Computed values

Crystal	Symmetry	Method	Shortest center-to-vertex distance in the Zn coordination polyhedron [Å]	Distance from Zn to its farthest first-shell neighbor [Å]
monoclinic MgZnHg<sub>4</sub>Se<sub>4</sub>Te<sub>2</sub>	No. 8	r2SCAN meta-GGA	2.437	2.637